Computed values

## Hf2TaNbGe2 (space group P-4m2)
DFT-PBEsol results
computed bandgap: 0.0 eV

## Co₂PtNiAl₂ (space group No. 115)
HISS results
remark: doubtful
average volume per atom: 15 Å3/atom

## SrCaPtAu (space group No. 216)
PET-MAD-S 1.6 (machine-learned potential) results
bulk modulus B: 56 GPa

## LiScC (space group No. 216), +1% uniaxial strain along [111]
DFT-PBEsol results
frequency of the lowest Γ-point optical mode (negative values denote imaginary frequencies): 460.1 cm^-1

## HfTaCd (space group No. 129), on the lattice of HfTaAg
DFT-PBEsol results
phonon-limited basal-plane resistivity at room temperature: 26.92 μΩ·cm
phonon contribution to the c-axis resistivity at room temperature: 52.93 μΩ·cm
λ: 0.543
electron mean free path λ (300 K): 4.600 nm

## Pt5Au (space group P4/mmm)
BEEF-vdW results
density of states within about 0.2 eV of the Fermi energy: 1.554 states/eV per atom

## TiIr (space group No. 63)
DFT-r2SCAN results
density of states within about 0.2 eV of the Fermi energy: 0.774 states/eV per atom
relative energy vs. the Cmmm polymorph: 6.94 meV per atom

## Y₄HfZrN₆ (space group No. 12)
DFT-r2SCAN results
computed bandgap: 0.0 eV

## Mo₂W₅ (space group No. 166)
PET-OMAD-S (machine-learned potential) results
frequency of the lowest Γ-point optical mode (negative values denote imaginary frequencies): 129.4 cm^-1

## Cd5Se3Te2 (space group R3m)
Stillinger-Weber (force field) results
frequency of the lowest Γ-point optical mode (negative values denote imaginary frequencies): 34.07 cm^-1

## LaCo2BGe (space group I4mm)
DFT-PBEsol results
bulk modulus B: 123 GPa

## CdZn₄S₂Te₃ (space group No. 8)
WC results
remark: doubtful
hole eff. mass (directional harmonic avg.): 0.199 m_e

## P2S3 (space group Pnma)
r2SCAN+D3(BJ) results
frequency of the lowest Γ-point optical mode (negative values denote imaginary frequencies): -107.5 cm^-1

## ZnCo3N (space group Pm-3m)
DFT (LDA) results
remark: doubtful: it includes the strain energy of another functional's geometry
Co₄N–Zn₄N mixing energy (Pm-3m endmembers as reference): -354.4 meV per atom

## PbSn₅Se₆ (space group No. 12), +2.4% shear strain between [001] and [010]
r2SCAN+rVV10 results
strain energy: 1.645 meV per atom
shear stress σ_s: 0.810 GPa

## Ba3MoO6 (space group C2/m), +1.5% biaxial strain in the (001) plane
DFT-r2SCAN results
maximum first-shell O–neighbour separation r_max: 1.936 Å
out-of-plane strain ε_⊥ for the (001) orientation: -1.845 %